Simulation summary

We ran HSE12s on Sn3Si6C (Imm2) (+3% isotropic strain within the (001) plane) and found that its volume is 22.3 Å³/atom.
When MgCdHg2Se4 (I-42m) (under uniaxial strain of +1.6% in the [100] direction, other dimensions fixed) is calculated with PET-OMAD-S+D3(BJ) (machine-learned potential), the energy relative to the unstrained cell is 1.388 meV/atom and the uniaxial stress, positive in tension is 1.013 GPa.
When Sr5Se4Te (I4/m) is calculated with r²SCAN+rVV10, the calculated band gap is 2.45 eV.
When CsRbNa2Cd2O4 (Cm) is calculated with HISS, the calculated band gap is 3.07 eV.